With HSE06, we obtain for La on Al's site next to a vacancy of O in α-Al2O3 in R-3c (charge +1, spin 1/2, about C1 symmetry, nucleus: O with 4 Al at 1.87 to 1.98 Å, 3.3 Å from the atom with the most spin) an a_iso(¹⁷O) of -39.1 MHz, a ¹⁷O anisotropic hfi parameter (A∥ − a)/2 of -6.33 MHz, a ¹⁷O NQCC of 2.13 MHz, a η_Q of 0.54, a Voronoi atomic spin population ρ of 0.057 electrons and an atomic s spin population ρ_s (PAW sphere) of 0.004 electrons. With PBEsol on HSE06 geometries, we obtain for a germanium-on-zirconium substitution adjacent to an oxygen monovacancy in monoclinic ZrO₂ (charge -1, spin 1/2, on the O site with 3 Zr at a mean 2.09 Å, about C1 symmetry, nucleus: O with 3 Zr at 2.07 to 2.13 Å, 2.69 Å from the atom with the most spin) an a_iso(¹⁷O) of -22.9 MHz, a ¹⁷O anisotropic hfi parameter (A∥ − a)/2 of -3.26 MHz, a ¹⁷O NQCC of 0.69 MHz and a Voronoi atomic spin population ρ of 0.030 electrons. Calculations on Fe on Ga's site next to Mg on Ga's site in β-Ga2O3 in C2/m (charge -1, spin 5/2, on the Ga site with 6 O at a mean 2.00 Å and the Ga site with 6 O at a mean 2.00 Å, about C1 symmetry, nucleus: O with 2 Ga at 1.83 to 1.84 Å and 1 Fe at 1.98 Å, 1.98 Å from the atom with the most spin) with r²SCAN on HSE06 geometries (remark: in a test radical the isotropic part was over 25% off the all-electron value) yield an a_iso(¹⁷O) of -18.0 MHz and a ¹⁷O anisotropic hfi parameter (A∥ − a)/2 of -1.91 MHz. With HSE06, we obtain for Ge on Si's site next to interstitial K in alpha-quartz SiO2 in P3221 (charge 0, spin 1/2, about C1 symmetry, nucleus: O with 1 Si at 1.60 Å, 1 Ge at 1.86 Å and 1 K at 2.46 Å, 1.86 Å from the atom with the most spin) (remark: this charge is never the stable one) an a_iso(¹⁷O) of -52.2 MHz, a ¹⁷O anisotropic hfi parameter (A∥ − a)/2 of -6.77 MHz, a ¹⁷O NQCC of -6.28 MHz, a η_Q of 0.27, a Voronoi atomic spin population ρ of 0.045 electrons and an atomic s spin population ρ_s (PAW sphere) of 0.006 electrons.